With MACE-MPA-0 (machine-learned potential), we obtain for iron aluminate (FeAl₂O₄) (Fd-3m, no. 227) (+2% [110] uniaxial strain) an energy relative to the unstrained structure of 2.362 meV per atom and a longitudinal stress in uniaxial tension (+) or compression (−) of 3.795 GPa. With LDA, we obtain for ZnCd₂Pt (P4/mmm, no. 123) a volume of 16.7 Å³/atom. With HSE06@PBE, we obtain for a freestanding sheet of ordered W₀.₅Mo₀.₅Se₂ a calculated E_g^dir of 2.022 eV. Calculations on VSnS4 (Cmmm) with rSCAN yield an electronic density of states near the Fermi level (within about 0.2 eV) of 0.290 states/eV per atom, a spin polarization near E_F of 69.21 % and a largest single-site spin moment (m_max) of 1.324 μ_B. With r²SCAN, we obtain for PdPtTi₂Si₂ (Pmn2₁, no. 31) (ε_biax = +3% in the (100) plane) an energy relative to the unstrained structure of 22.40 meV per atom and an average in-plane stress (tensile positive) of 7.888 GPa. With revPBE, we obtain for a freestanding sheet of carbon (C) (uniaxial strain of -2% in the sheet plane, transverse to the shortest primitive vector) a lowest zone-center optical phonon frequency (negative if imaginary) of 859.6 cm^-1. Calculations on AlV (P-6m2, no. 187) ((0001) in-plane biaxial strain of +4.5%, no out-of-plane cell relaxation) with GGA-PBEsol yield an electronic density of states near the Fermi level (within about 0.2 eV) of 0.775 states/eV per atom, an average Fermi velocity of 3.439 10⁵ m/s, an energy relative to the unstrained structure of 58.31 meV per atom and an average in-plane stress (tensile positive) of 13.34 GPa. Calculations on Al₃Co (P4/mmm, no. 123) (ε_biax = +2.4% in the (001) plane) with GGA-PBEsol yield an electronic density of states near the Fermi level (within about 0.2 eV) of 0.519 states/eV per atom, an average Fermi velocity of 5.157 10⁵ m/s and an average in-plane stress (tensile positive) of 4.048 GPa. With GGA-PBE, we obtain for RhCo (P-3m1) (-0.5% uniaxial strain along [11-20]) a volume of 12.8 Å³/atom. Calculations on ordered Zr₀.₇₅Hf₀.₂₅O₂ (Amm2, no. 38) (ε_biax = -0.75% in the (001) plane) with MACE-MPA-0+D3(BJ) (machine-learned potential) yield a volume of 11.3 Å³/atom. Calculations on fluorite-type CuAl₂ ((001) in-plane biaxial strain of -3%, no out-of-plane cell relaxation) with EAM (force field) (remark: without LO-TO splitting) yield a highest-frequency Γ mode without LO–TO splitting of 374 cm^-1. Calculations on FeBi₂ScO₆ (R3, no. 146) with PET-OMat-S (machine-learned potential) (remark: not the ground state) yield a B_0 of 103 GPa.